Within optB88-vdW, TaSi (space group P6₃/mmc, hexagonal) (under 1.5 GPa pressure) is found to have a lowest optical phonon at the zone centre (negative if imaginary) of 67.04 cm⁻¹. graphite (C) (space group P63/mmc) (-0.5% biaxial strain in the (0001) plane) was studied in rev-vdW-DF2, where its lowest optical phonon at the zone centre (negative if imaginary) equals 47.01 cm⁻¹. Na₂PtI₆ (space group Fm3̄m, cubic) was studied in PBEsol, where its lowest optical phonon at the zone centre (negative if imaginary) equals -71.64 cm⁻¹. Within rVV10, diarsenic triselenide (As₂Se₃) (space group C2/m, monoclinic) is found to have a lowest optical phonon at the zone centre (negative if imaginary) of 44.99 cm⁻¹. Ba2NbTiO6 (space group P4/mmm) was studied in MACE-MPA-0 (machine-learned potential), where its lowest optical phonon at the zone centre (negative if imaginary) equals -98.69 cm⁻¹. GaH2F (space group P4/mmm) was studied in PBEsol, where its lowest optical phonon at the zone centre (negative if imaginary) equals 98.89 cm⁻¹. BeSO4 (space group I-4) was studied in r²SCAN, where its lowest optical phonon at the zone centre (negative if imaginary) equals 183.2 cm⁻¹. Within PET-MAD-S 1.6+D3(BJ) (machine-learned potential), NaPF₄ (space group R3̄m, rhombohedral) is found to have a lowest optical phonon at the zone centre (negative if imaginary) of -356.8 cm⁻¹. Within SevenNet-l3i5 (machine-learned potential), NaAgH₂O₂ (space group Pm, monoclinic) is found to have a lowest optical phonon at the zone centre (negative if imaginary) of -169.4 cm⁻¹. SrCd₂As₂ (space group P3̄m1, trigonal) (biaxially strained by -2.4% in the (0001) plane) was studied in PET-MAD-S 1.6 (machine-learned potential), where its lowest optical phonon at the zone centre (negative if imaginary) equals 64.93 cm⁻¹. CdHgSSe (space group P3m1) (+0.8% uniaxial strain along [0001]) was studied in PBEsol+D3, where its lowest optical phonon at the zone centre (negative if imaginary) equals 27.44 cm⁻¹. Within PET-OMat-S (machine-learned potential), SnSi₆C₇ (space group I4̄m2, tetragonal) is found to have a lowest optical phonon at the zone centre (negative if imaginary) of 115.2 cm⁻¹. NaYAsBr (space group P4/mmm, tetragonal) (biaxially strained by -1% in the (001) plane) was studied in CHGNet 0.3.0 (machine-learned potential), where its lowest optical phonon at the zone centre (negative if imaginary) equals 47.78 cm⁻¹. Within PET-MAD-S 1.6 (machine-learned potential), Hg₁₀SSe₈Te (space group Cm, monoclinic) is found to have a lowest optical phonon at the zone centre (negative if imaginary) of 15.62 cm⁻¹. Within PBE+D3(BJ), InGa₃Te₂Se₂ (space group P3m1, trigonal) is found to have a lowest optical phonon at the zone centre (negative if imaginary) of 21.00 cm⁻¹. Within PBE, KCuPbN2 (space group P-4m2) is found to have a lowest optical phonon at the zone centre (negative if imaginary) of -163.1 cm⁻¹. Cd₇SSe₂Te₄ (space group Cm, monoclinic) was studied in Stillinger-Weber (force field), where its lowest optical phonon at the zone centre (negative if imaginary) equals 38.08 cm⁻¹. MoCoNi (space group P3m1) was studied in PET-OMat-S (machine-learned potential), where its lowest optical phonon at the zone centre (negative if imaginary) equals 103.9 cm⁻¹. Ga₂AlBAs₄ (space group P3m1, trigonal) (uniaxial strain ∥ [11̄00]: -3%) was studied in GFN1-xTB (tight binding), where its lowest optical phonon at the zone centre (negative if imaginary) equals 28.74 cm⁻¹. GaAlSb₂ (space group P4̄m2, tetragonal) was studied in PET-OMAD-S (machine-learned potential), where its lowest optical phonon at the zone centre (negative if imaginary) equals 59.96 cm⁻¹. A freestanding sheet of Sb₂SeTe₂ (+1.2% in-plane biaxial strain) was studied in PBE, where its lowest optical phonon at the zone centre (negative if imaginary) equals 41.35 cm⁻¹. Sr₂PdO₃ (space group Immm, orthorhombic) (biaxially strained by +3.6% in the (001) plane) was studied in PBE, where its lowest optical phonon at the zone centre (negative if imaginary) equals -63.15 cm⁻¹. Si2GeSn (space group R3m) was studied in r²SCAN, where its lowest optical phonon at the zone centre (negative if imaginary) equals 76.30 cm⁻¹. Within PBE, Zn₄SSe₂Te (space group I4̄, tetragonal) is found to have a lowest optical phonon at the zone centre (negative if imaginary) of 66.23 cm⁻¹. zirconium(IV) silicate (ZrSiO₄) (space group R3̄m, rhombohedral) was studied in PBEsol, where its lowest optical phonon at the zone centre (negative if imaginary) equals -296.5 cm⁻¹, its mean electronic relative permittivity equals 6.026 and its long-wavelength refractive index (mean over directions) equals 2.455. When ZrSiO4 (phase not stated) is measured, the electronic permittivity is 3.8 (refractive index squared). When ZrSiO4 (zircon, I41/amd) is measured, the refractive index is 1.923 (at 589.3 nm, 293 K). Cd2SeTe (space group R-3m) (on the lattice of Sn2SeTe) was studied in PBE, where its lowest optical phonon at the zone centre (negative if imaginary) equals -73.54 cm⁻¹. Within PBE, chalcopyrite magnesium silicon diphosphide (space group I4̄2d, tetragonal) (biaxially strained by +3% in the (001) plane) is found to have a lowest optical phonon at the zone centre (negative if imaginary) of 127.8 cm⁻¹. cubic boron nitride (uniaxial strain ∥ [111]: +3%) was studied in PBEsol, where its lowest optical phonon at the zone centre (negative if imaginary) equals 957.0 cm⁻¹. ZrTi₃Si₃Ge (space group Pm, monoclinic) was studied in PET-OMat-S (machine-learned potential), where its lowest optical phonon at the zone centre (negative if imaginary) equals 137.5 cm⁻¹. A freestanding sheet of SrBrI was studied in MACE-MPA-0 (machine-learned potential), where its lowest optical phonon at the zone centre (negative if imaginary) equals 71.82 cm⁻¹. Within LDA, SnGe₃ (space group P4̄m2, tetragonal) (biaxially strained by +2% in the (100) plane) is found to have a lowest optical phonon at the zone centre (negative if imaginary) of 67.42 cm⁻¹. InAlSb₂ (space group P4̄m2, tetragonal) was studied in LDA, where its lowest optical phonon at the zone centre (negative if imaginary) equals 47.64 cm⁻¹.